DFT (PBEsol) run on As₂Pd₂Pr [I4/mmm], (105) facet finished: work function Φ = 3.58 eV
HSE06+SOC run on interface of AlₓGa₁₋ₓAs (x = 0.3125) with Al₀.₃₁₂₅Ga₀.₆₈₇₅As₀.₈₁₂₅P₀.₁₈₇₅, pseudomorphic on GaAs(001) finished: conduction band discontinuity ΔEc (positive if higher in Al₀.₃₁₂₅Ga₀.₆₈₇₅As₀.₈₁₂₅P₀.₁₈₇₅) = 0.0848 eV, valence band discontinuity ΔEv (positive if higher in Al₀.₃₁₂₅Ga₀.₆₈₇₅As) = 0.0618 eV, calculated energy gap of Al₀.₃₁₂₅Ga₀.₆₈₇₅As = 1.72 eV, calculated energy gap of Al₀.₃₁₂₅Ga₀.₆₈₇₅As₀.₈₁₂₅P₀.₁₈₇₅ = 1.86 eV
r²SCAN+rVV10 with HSE06 band edges run on W(100) [Pm3̄n] contact on tetragonal MgF₂(110) (remark: this method failed a lab check: a barrier's change between two metals on one substrate) finished: ΦBn = 2.48 eV, ΦBp = 7.16 eV
r²SCAN+rVV10 run on rhombohedral RbTmS₂(0001) deposited on tetragonal BaTiO₃(100), fit 3 finished: work of separation per unit area = 0.475 J m-2, minimum atom–atom distance between film and substrate = 2.95 angstrom, interface dipole = -2.56 eV